We ran r²SCAN on Sr2PdPtAg2Ge4 (C222) and found that its DOS within ~0.4 eV of E_F is 0.430 states/eV per atom, its highest Gamma-point phonon wavenumber of the calculated cell is 201.2 cm^-1 and its ΔH_mix relative to SrPdAgGe2 (I-4m2) and SrPtAgGe2 (I-4m2) is -2.143 meV per atom.
When HfZrPtTeS5 (Cm) is calculated with BLYP, the DOS within ~0.4 eV of E_F is 0.339 states/eV per atom.
We ran vdW-DF3-opt1 on Ta3V3Se4 (Amm2) and found that its DOS within ~0.4 eV of E_F is 0.812 states/eV per atom and its ΔH_mix relative to Ta3Se2 (I4/mmm) and V3Se2 (I4/mmm) is 23.91 meV per atom.
When Co3Ge (Pm-3m) is calculated with GGA-PBEsol, the DOS within ~0.4 eV of E_F is 1.575 states/eV per atom, the spin polarization around the Fermi energy is -52.28 % and the max. atomic spin moment m_s is 0.898 Bohr magnetons.
When HfW2N3 (R32) is calculated with OFR2, the DOS within ~0.4 eV of E_F is 0.357 states/eV per atom.
We ran r²SCAN+rVV10 on Ta2NbN3 (Amm2) and found that its DOS within ~0.4 eV of E_F is 0.063 states/eV per atom.
We ran GGA-PBEsol on TiMo2Al9 (Fmmm) and found that its DOS within ~0.4 eV of E_F is 0.387 states/eV per atom, its arithmetic mean of the Voigt and Reuss shear moduli is 79.51 GPa, its E_VRH is 199.5 GPa, its ν (Hill average) is 0.255, its v_L (polycrystal) is 7.360 km s⁻¹ and its speed of sound (shear waves, polycrystal) is 4.223 km s⁻¹.
When Pt2InF8 (C2/m) (+3% biaxial strain parallel to (010), zero out-of-plane strain) is calculated with r²SCAN+SOC, the DOS within ~0.4 eV of E_F is 0.219 states/eV per atom.
We ran HISS on Ga5AlN4As2 (P3m1) (cell parameters taken from Ga5AlN4P2) and found that its DOS within ~0.4 eV of E_F is 0.050 states/eV per atom.
We ran r²SCAN+rVV10 on CrAg5 (Cmmm) and found that its DOS within ~0.4 eV of E_F is 0.275 states/eV per atom and its max. atomic spin moment m_s is 4.087 Bohr magnetons.
We ran rev-vdW-DF2 on Y4Si3Ge5 (C2) and found that its DOS within ~0.4 eV of E_F is 0.371 states/eV per atom.
When InGa5NPBi4 (Pmm2) is calculated with SG4, the DOS within ~0.4 eV of E_F is 0.154 states/eV per atom.
When Pt3Au6ZnHg2 (Cmm2) (+2% biaxial strain parallel to (100), zero out-of-plane strain) is calculated with HSEsol, the DOS within ~0.4 eV of E_F is 0.254 states/eV per atom, the E_strain is 13.01 meV per atom and the mean biaxial stress (tension positive) is 5.840 GPa.
We ran HSE on NaLi2Se2S7 (Imm2) and found that its DOS within ~0.4 eV of E_F is 0.128 states/eV per atom.
When Sn3Ge3Pb2 (R3m) is calculated with GGA-PBEsol, the DOS within ~0.4 eV of E_F is 0.158 states/eV per atom.
We ran DFT-LDA on Zr3Hf2NbN6 (P3m1) and found that its DOS within ~0.4 eV of E_F is 0.341 states/eV per atom.